Calculated properties

We ran hybrid DFT (HSE06) on Fe4CoPt2Ni(110) surface (#99) (3.8 Å thick film) (remark: doubtful) and found that its workfunction is 4.54 eV.

We ran DFT (r2SCAN) on the (001) surface of Mn2Pt6Ni (Fmmm) (11.6 Å film) (remark: not the ground state) and found that its workfunction is 5.05 eV.

We ran hybrid DFT (HSE06) on Pt2AuAg8(001) surface (#12) (12.2 Å thick film) and found that its workfunction is 4.36 eV.

We ran hybrid DFT (HSE06) on Sc4PS4(110) surface (#87) (5.8 Å thick film) and found that its workfunction is 3.53 eV.

We ran HSE12s on the (10-11) surface of Pd8AuSn6 (R-3) (12.4 Å film) and found that its workfunction is 4.55 eV.

When Au8Ag(110) surface (#139) (12.2 Å thick film) is calculated with DFT (r2SCAN), the workfunction is 5.04 eV.

We ran MS-B86bl on MgYAl4(100) surface (#71) (11.2 Å thick film) and found that its workfunction is 3.93 eV.

When the (100) surface of KAu3Sn3 (Pmmn) (11.6 Å film) is calculated with vdW-DF-C09, the workfunction is 3.75 eV.

When Hf2PdH2(101) surface (#139) (12.2 Å thick film) is calculated with r2SCAN+SOC, the workfunction is 3.69 eV.

We ran SG4 on ZrCoSi(010) surface (#62) (3.8 Å thick film) and found that its workfunction is 4.02 eV.

We ran hybrid DFT (HSE06) on the (11-20) surface of ZrV3C4 (R-3m) (6.0 Å film) and found that its workfunction is 3.81 eV.

When Ti3TaIn2(11-20) surface (#164) (9.3 Å thick film) is calculated with DFT-PBEsol, the workfunction is 4.56 eV.